1. In2O3 (Ia-3) with Zr on 3.12% of the In sites (9.5×10²⁰ cm⁻³), periodic array of neutral dopants, site beside 6 O, at the undoped r2SCAN lattice, site symmetry 2, no spin-orbit coupling: HSE06 on r²SCAN geometries (remark: this method missed its lab check; another form is close in energy, and other methods may prefer it) E_F − E_V 3.783 eV, increase in the optical gap ΔE_g,opt 1.208 eV, optical m* for n-type carriers 0.378 m₀, plasma energy E_p without background dielectric screening 1.87 eV
2. germanium-doped R3m InGaZnO4 with a dopant concentration of 1.4×10²¹ cm⁻³ (11.1% of the indium sites), Ga and Zn on separate crystal planes, periodically arranged neutral dopants, cell fixed to the undoped r2SCAN one, spin-orbit interaction omitted: LAK on r²SCAN geometries (remark: the same calculation in HSE06 missed its lab check) E_F − E_V 3.117 eV, increase in the optical gap ΔE_g,opt 1.150 eV, optical m* for n-type carriers 0.470 m₀, plasma energy E_p without background dielectric screening 2.00 eV
3. hexagonal ZnO (P63mc) with Nb substituting for 2.78% of the Zn atoms (1.2×10²¹ cm⁻³), periodic array of neutral dopants, at the undoped r2SCAN lattice, site symmetry m, no spin-orbit coupling: HSE06 on r²SCAN geometries (remark: this method missed its lab check; another form is close in energy, and other methods may prefer it) E_F − E_V 3.626 eV, increase in the optical gap ΔE_g,opt 1.240 eV, optical m* for n-type carriers 0.443 m₀, plasma energy E_p without background dielectric screening 1.91 eV
4. Bi-doped Si3Ge (P-4m2, 2.08% of Si sites substituted, 7.5×10²⁰ cm⁻³), ordered alloy, periodic array of neutral dopants, site beside 2 Si and 2 Ge, at the undoped r2SCAN lattice, site symmetry mm2, no spin-orbit coupling: TASK on r²SCAN geometries (remark: the same calculation in HSE06 missed its lab check; another form is close in energy, and other methods may prefer it; the sampled k-points may miss some valleys) E_F − E_V 1.121 eV, optical m* for n-type carriers 0.442 m₀, plasma energy E_p without background dielectric screening 1.53 eV
5. silicon-doped R3m InGaZnO4 with a dopant concentration of 1.4×10²¹ cm⁻³ (11.1% of the indium sites), Ga and Zn on separate crystal planes, periodically arranged neutral dopants, cell fixed to the undoped r2SCAN one, spin-orbit interaction omitted: TASK on r²SCAN geometries (remark: the same calculation in HSE06 missed its lab check) E_F − E_V 3.741 eV, increase in the optical gap ΔE_g,opt 1.085 eV, optical m* for n-type carriers 0.484 m₀, plasma energy E_p without background dielectric screening 1.97 eV
6. cubic In2O3 (Ia-3) doped with 1.9×10²¹ cm⁻³ Ta (6.25% of the In sites), dopants: neutral and periodic, site neighbors: 6 O, lattice: undoped r2SCAN, site symmetry: 2, SOC: off: HSE06 on r²SCAN geometries (remark: this method missed its lab check; another form is close in energy, and other methods may prefer it; the band is ill-defined at some k-points) E_F − E_V 4.677 eV, increase in the optical gap ΔE_g,opt 2.115 eV
7. F-43m InP host with selenium incorporated at 3.12% of the phosphorus lattice positions (6.1×10²⁰ cm⁻³), periodic dopant array, charge state q = 0, cell fixed to the undoped r2SCAN+rVV10 lattice, no SOC: r²SCAN (remark: the same calculation in HSE06 missed its lab check; the sampled k-points may miss some valleys) E_F − E_V 1.993 eV, increase in the optical gap ΔE_g,opt 0.992 eV, optical m* for n-type carriers 0.274 m₀, plasma energy E_p without background dielectric screening 1.76 eV
8. F-43m SiGe host with phosphorus incorporated at 3.12% of the germanium lattice positions (7.3×10²⁰ cm⁻³), ordered-alloy model without spin-orbit coupling, periodic arrangement of neutral dopant atoms, undoped bulk r2SCAN cell dimensions: HSE06 on r²SCAN geometries (remark: this method missed its lab check) E_F − E_V 1.304 eV, optical m* for n-type carriers 0.372 m₀, plasma energy E_p without background dielectric screening 1.65 eV